Computed values

At the r2SCAN+rVV10 level, AgC3N2H6S (space group P-1, no. 2) shows a mean on-site interatomic force constant (IFC) for Ag of 54 N/m, a mean on-site interatomic force constant (IFC) for C of 792 N/m, a mean on-site interatomic force constant (IFC) for N of 675 N/m, a mean on-site interatomic force constant (IFC) for H of 240 N/m and a mean on-site interatomic force constant (IFC) for S of 213 N/m.
At the DFT (r2SCAN) level, AgZnCr4Se8 (space group F-43m) shows a mean on-site interatomic force constant (IFC) for Ag of 84 N/m, a mean on-site interatomic force constant (IFC) for Zn of 80 N/m, a mean on-site interatomic force constant (IFC) for Cr of 147 N/m and a mean on-site interatomic force constant (IFC) for Se of 128 N/m.
At the r2SCAN+rVV10 level, SnS2 (space group R-3m, no. 166) shows a mean on-site interatomic force constant (IFC) for Sn of 181 N/m and a mean on-site interatomic force constant (IFC) for S of 126 N/m.
At the DFT (r2SCAN) level, SrCaSn (space group Pnma, no. 62) shows a mean on-site interatomic force constant (IFC) for Sr of 44 N/m, a mean on-site interatomic force constant (IFC) for Ca of 63 N/m and a mean on-site interatomic force constant (IFC) for Sn of 65 N/m.
At the r2SCAN+rVV10 level, ZnInAlTeSe3 (space group P1, no. 1) shows a mean on-site interatomic force constant (IFC) for Zn of 89 N/m, a mean on-site interatomic force constant (IFC) for In of 139 N/m, a mean on-site interatomic force constant (IFC) for Al of 160 N/m, a mean on-site interatomic force constant (IFC) for Te of 123 N/m and a mean on-site interatomic force constant (IFC) for Se of 123 N/m.
At the DFT (r2SCAN) level, BaGa2H2 (space group P-3m1, no. 164) shows a mean on-site interatomic force constant (IFC) for Ba of 74 N/m, a mean on-site interatomic force constant (IFC) for Ga of 123 N/m and a mean on-site interatomic force constant (IFC) for H of 66 N/m.
According to DFT (r2SCAN), Ca2PtRhO6 (space group C2/m, no. 12) has a mean on-site interatomic force constant (IFC) for Ca of 131 N/m, a mean on-site interatomic force constant (IFC) for Pt of 632 N/m, a mean on-site interatomic force constant (IFC) for Rh of 499 N/m and a mean on-site interatomic force constant (IFC) for O of 212 N/m.
At the DFT (r2SCAN) level, Ba(OCN)I (space group Pnma, no. 62) shows a mean on-site interatomic force constant (IFC) for Ba of 69 N/m, a mean on-site interatomic force constant (IFC) for C of 970 N/m, a mean on-site interatomic force constant (IFC) for O of 447 N/m, a mean on-site interatomic force constant (IFC) for N of 570 N/m and a mean on-site interatomic force constant (IFC) for I of 35 N/m.
At the r2SCAN+U level, MgNiCo3O8 (space group R-3m, no. 166) shows a mean on-site interatomic force constant (IFC) for Mg of 192 N/m, a mean on-site interatomic force constant (IFC) for Ni of 191 N/m, a mean on-site interatomic force constant (IFC) for Co of 527 N/m and a mean on-site interatomic force constant (IFC) for O of 229 N/m.
At the DFT (r2SCAN) level, TlHCO2 (space group Pnna) shows a mean on-site interatomic force constant (IFC) for Tl of 44 N/m, a mean on-site interatomic force constant (IFC) for H of 207 N/m, a mean on-site interatomic force constant (IFC) for C of 883 N/m and a mean on-site interatomic force constant (IFC) for O of 387 N/m.
At the DFT (r2SCAN) level, Ho2HfS5 (space group Pnma, no. 62) shows a mean on-site interatomic force constant (IFC) for Ho of 119 N/m, a mean on-site interatomic force constant (IFC) for Hf of 204 N/m and a mean on-site interatomic force constant (IFC) for S of 131 N/m.
At the DFT (r2SCAN) level, Sc2RuSi2 (space group C2/m) shows a mean on-site interatomic force constant (IFC) for Sc of 110 N/m, a mean on-site interatomic force constant (IFC) for Ru of 231 N/m and a mean on-site interatomic force constant (IFC) for Si of 175 N/m.
At the DFT (r2SCAN) level, BaZrGe2O7 (space group C2, no. 5) shows a mean on-site interatomic force constant (IFC) for Ba of 143 N/m, a mean on-site interatomic force constant (IFC) for Zr of 347 N/m, a mean on-site interatomic force constant (IFC) for Ge of 563 N/m and a mean on-site interatomic force constant (IFC) for O of 241 N/m.
At the DFT (r2SCAN) level, WO3 (space group P21/c, no. 14) shows a mean on-site interatomic force constant (IFC) for W of 741 N/m and a mean on-site interatomic force constant (IFC) for O of 281 N/m.
According to r2SCAN+rVV10, cotunnite-type BaBrCl has a mean on-site interatomic force constant (IFC) for Ba of 68 N/m, a mean on-site interatomic force constant (IFC) for Br of 55 N/m and a mean on-site interatomic force constant (IFC) for Cl of 36 N/m.
According to DFT (r2SCAN), double perovskite Sr2EuRuO6 has a mean on-site interatomic force constant (IFC) for Sr of 97 N/m, a mean on-site interatomic force constant (IFC) for Eu of 242 N/m, a mean on-site interatomic force constant (IFC) for Ru of 529 N/m and a mean on-site interatomic force constant (IFC) for O of 158 N/m.